YAl3N4 (Cm) | LDA | calculated maximum gap around the Fermi energy 2.403 eV | calculated highest occupied to lowest unoccupied eigenvalue gap 2.403 eV
wurtzite AlAs (P63mc), (10-10) surface, 17.4 Å film | r2SCAN+D4 | VBM depth below vacuum 5.6 eV; vs measured: AlAs (F-43m): ionisation energy = 6 eV
ZrTiSi2 (P21/m) | r²SCAN | electronic density of states near the Fermi level (within about 0.4 eV) 0.333 states/eV per atom
SnHf2SiO8 (Pmmm) | PBEsol (remark: doubtful: it includes the strain energy of another functional's geometry) | formation energy per atom -2.7 eV/atom
MgO, V_Mg (q = 0), 32-atom cell | HSE06 | calculated maximum gap around the Fermi energy 6.216 eV | calculated highest occupied to lowest unoccupied eigenvalue gap 0.000 eV | net μ_spin per cell 1.982 μ_B | max. atomic spin moment ms 0.199 μ_B; vs measured: undoped MgO (Fm-3m): band gap = 7.6 eV
TaMo2C3 (P-6m2), S_C (site 4 of 4), 4.17% S | PBE | electronic density of states near the Fermi level (within about 0.4 eV) 0.370 states/eV per atom
HfZrO4 (110) (I41/a), 7.1 Å film | RPBE | electron affinity 2.0 eV
HgSnCO (11-20) (R3m), 10.9 Å film | r²SCAN (remark: doubtful: it includes the strain energy of another functional's geometry) | surface energy σ 1.1 J m-2
MgCd3O4 (P-43m), H_i (q = 0), 32-atom cell, from the pure elements | PBEsol (remark: doubtful) | energy of formation -0.2 eV
CoNi2S4 (I41/amd), Co_i (q = 0), 28-atom cell | PBEsol | electronic density of states near the Fermi level (within about 0.4 eV) 0.520 states/eV per atom
ZrTiO4 (100) (I-4m2), 3.9 Å film | LDA | VBM depth below vacuum 7.6 eV
w-BN (P63mc), (11-20) surface, 10.2 Å film | HSE06@PBE | electron affinity 2.1 eV; vs measured: BN (cubic, F-43m): electron affinity = -0.3 eV
NaV3O8 (P21/m), Hf_V (5-fold site), 8.33% Hf | PBEsol | lattice parameter a 7.369 angstrom | b lattice parameter 3.599 angstrom | c 12.23 angstrom | average distance from the dopant site to its 5 nearest neighbors 2.018 angstrom | per-atom volume change ΔV/V0 2.272 %
Lu2TaNbO8 (P2), V_Lu (q = 0) (site 2 of 2), 24-atom cell | PBE | net μ_spin per cell 2.999 μ_B | max. atomic spin moment ms 0.561 μ_B
wurtzite SiC (10-10), 13.3 Å film, hydrogen-capped | HSE06 | calculated energy gap 3.5 eV; vs measured: bulk SiC (2H, P63mc): band gap = 3.3 eV (indirect)
B2 ScAg (110) (Pm-3m), 9.7 Å film | PW91 | electronic density of states near the Fermi level (within about 0.2 eV) 1.083 states/eV per atom
Si2N2O (010) (Cmc21), 11.0 Å film | HSE06@PBE | calculated energy gap 4.6 eV
Ga7AlP6Sb2 (Pm) | PBEsol | calculated highest occupied to lowest unoccupied eigenvalue gap 0.023 eV
CaCl2-type CaBr2 (Pnnm) | PBEsol | low-frequency dielectric constant 8
NiCu2Al (P3m1) | PBE | volume per atom 12 A^3/atom
HfTi4Se10 (P-3m1), V_Se (q = 0) (site 2 of 5), 45-atom cell, from the pure elements | PET-OMAD-S (machine-learned potential) (remark: doubtful: it includes the strain energy of another functional's geometry) | energy of formation 2.0 eV
Hg2SeTe (R3m), (11-20) surface, 11.2 Å film | PBEsol | VBM depth below vacuum 5.0 eV
LaRu2P2 (I4/mmm) | PET-MAD-S 1.6 (machine-learned potential) | volume per atom 18 A^3/atom
HfNbAl6 (010) (C2/m), 5.8 Å film | PBE | vacuum work function 4.3 eV